Simulation summary

At the r2SCAN linear response, mean field level, NiPtO2 (R-3m) (transition: Curie) shows a T_C^MFA (linear response) of 496 K. According to r2SCAN linear response, Fe2CoSi (P-43m) (transition: Curie) has a T_C^MFA (linear response) of 1726 K, a θ_CW (linear response) of 1604 K, a linear-response magnon bandwidth W of 931 meV and a spin stiffness D from linear-response theory of 594 meV Å². According to r2SCAN linear response, mean field, NiFeCrO4 (Imma) (transition: Curie) has a T_C^MFA (linear response) of 690 K. According to PBE linear response, mean field, Mn2NiBi2 (P63mc) (transition: Curie) has a T_C^MFA (linear response) of 782 K.